| formula | space group | system | method | remark | result |
|---|---|---|---|---|---|
| GeSiCSn | Cm, No. 8 | Al_Ge center (site 1 of 3), 1 out of 6 | mBEEF | - | density of states within about 0.4 eV of the Fermi level 0.130 states/eV per atom |
| SrSi₂ | R3̄m, No. 166 | Eu_Sr center, 1 out of 8 | PBEsol | - | density of states within about 0.4 eV of the Fermi level 0.462 states/eV per atom; spin polarisation near the Fermi level 53.41 %; net spin moment of the cell 6.952 μB; largest spin moment on one atom 6.753 μB |
| KAu₃Sn₃(010) slab | Pmmn, No. 59 | 11.5 Å thick film | r²SCAN | - | mean distance to the nearest neighbour 2.853 Å; distance between the film's outermost nuclei 10.75 Å; shortest distance between two atoms 2.705 Å |
| ZnInAsSe | R3m | (11-20) surface, 8.3 Å film | LDA | - | ionization potential 5.45 eV |
| SrCaGa4 | F-43m | - | r²SCAN | - | density of states within about 0.4 eV of the Fermi level 0.426 states/eV per atom |
| KNbO₃ | P4mm, No. 99 | Eu_K center, 25% Eu doping | DD-RSH-CAM | doubtful | calculated widest gap near the Fermi level 2.042 eV; calculated gap between filled and empty levels 0.000 eV; net spin moment of the cell 6.75 μB; largest spin moment on one atom 6.795 μB |
| Ca₂Cr₂O₅ | Cm, No. 8 | Mg_Cr center (4-fold site), 1 out of 8 | HSE06 | not the ground state | calculated widest gap near the Fermi level 2.261 eV; calculated gap between filled and empty levels 2.261 eV; net spin moment of the cell 20 μB; largest spin moment on one atom 2.558 μB |
| ThNI | P4/nmm | sheet, 3 layers | rVV10 | - | ionization potential 6.03 eV |
| LaIrGe | - | (001) slab, ~10 Å thick, indexed on the ordered crystal's axes | MS1 | - | work function 3.46 eV |
| BeZn₆S₄Te₃ | Cm, No. 8 | V_Te[0] center (next to 2 Be and 2 Zn), 28-atom supercell, referenced to the pure elements | HSE06 | doubtful: it includes the strain energy of another functional's geometry | formation energy 3.36 eV |
| IrRhNi₂ | I4̄m2, No. 119 | - | PBEsol | - | elastic constant C13 218.9 GPa; elastic constant C33 454.3 GPa; elastic constant C44 170.2 GPa; Poisson's ratio (Hill average) 0.298; longitudinal speed of sound in a polycrystal 5.775 km/s; transverse speed of sound in a polycrystal 3.099 km/s |
| WTiMo₂Te₈ | P1, No. 1 | V_Te[0] center (site 2 of 8), simulation box of 24 atoms | HSE06 | - | density of states within about 0.4 eV of the Fermi level 0.117 states/eV per atom |